DFT results

compound, space group, functional, result
Cu2V3Sb(PO4)6, P1, r²SCAN+U, EFG tensor eigenvalue V_zz for Sb 2.65 ×10²¹ V/m²; quadrupole asymmetry parameter for antimony 0.80; magnitude of the Sb quadrupole coupling constant 34.7 MHz; highest nuclear quadrupole resonance frequency of antimony 9.50 MHz
GeVF4, Pmn21, r²SCAN+U, EFG tensor eigenvalue V_zz for Ge 9.80 ×10²¹ V/m²; quadrupole asymmetry parameter for germanium 0.25; magnitude of the Ge quadrupole coupling constant 46.4 MHz; highest nuclear quadrupole resonance frequency of germanium 7.70 MHz; EFG tensor eigenvalue V_zz for V -4.02 ×10²¹ V/m²; quadrupole asymmetry parameter for vanadium 0.54
Rb3Ca2NpS6, C2/m, r²SCAN+rVV10, EFG tensor eigenvalue V_zz for Ca 1.05 ×10²¹ V/m²; quadrupole asymmetry parameter for calcium 0.16; magnitude of the Ca quadrupole coupling constant 1.03 MHz; highest nuclear quadrupole resonance frequency of calcium 0.221 MHz
PtIn6Ga2O8, Fm-3m, r2SCAN, EFG tensor eigenvalue V_zz for O 5.67 ×10²¹ V/m²; quadrupole asymmetry parameter for oxygen 0.00; magnitude of the O quadrupole coupling constant 3.51 MHz; highest nuclear quadrupole resonance frequency of oxygen 1.05 MHz